Simulation summary

hybrid DFT (HSE06) gives Hf-site Sc neighboring an interstitial H atom in monoclinic hafnium dioxide (charge -1, spin 1/2, about C1 symmetry, nucleus: Hf with 7 O at 2.09 to 2.24 Å and 1 H at 2.35 Å, with the most spin) (remark: hardly checked against measurements for such a metal; this charge is never the stable one; the orbital term is left out, and may be large; the isotropic part lacks core polarization) a ¹⁷⁷Hf A-tensor eigenvalue of smallest magnitude of -11.5 MHz, a ¹⁷⁷Hf HFC principal value A_ii (second largest in magnitude) of -25.4 MHz and a principal component of A(¹⁷⁷Hf) with the largest absolute value of -30.9 MHz.